| Compound | System | Method | Remark | ¹¹⁵In quadrupole coupling C_Q (eQV_zz/h) [MHz] | Electric field gradient asymmetry parameter |
|---|---|---|---|---|---|
| amorphous InGaZnO4 | In atom (bonded to 5 O at 2.12 to 2.20 Å), defect-free, quenched sample 3 | DFT-r2SCAN | such values missed their lab check, which had only other elements; a learned potential made the glass | 219 | 0.32 |
| amorphous mixed oxide of indium, gallium and zinc in the atomic proportions 2:1:1 | In atom (with a share of the trapped electrons; neighbours O at 2.07, 2.16 and 2.28 Å; nearest metal In at 3.08 Å; 2.8 Å from the defect) at an O vacancy holding one H (charge -1; as H on metal; the missing O was bonded to 3 In and 1 Zn; nearest metals Zn at 1.8 Å, In at 2.2 Å, In at 2.7 Å, In at 2.8 Å and In at 3.4 Å) | DFT-r2SCAN | such values missed their lab check, which had only other elements; a learned potential made the glass; it may ionize in a larger cell; metals trap two of the electrons, and in HSE06 such forms are almost never as stable as charge +1 | 293 | 0.64 |
| amorphous form of In₂O₃ | In atom (with a share of the trapped electrons; neighbours O at 2.01, 2.15 and 2.17 Å; nearest metal In at 2.73 Å; 5.79 Å from the defect) at interstitial H (charge -1; as a hydroxyl; nearest metals In at 2.6 Å, In at 2.7 Å, In at 2.8 Å, In at 2.9 Å and In at 3.0 Å) | HSE06 on r²SCAN geometries | such values missed their lab check, which had only other elements; a learned potential made the glass; metals trap two of the electrons, and in HSE06 such forms are almost never as stable as charge +1; includes a lasting rearrangement of the glass; the sign means little, as η is near 1 | 363 | 0.98 |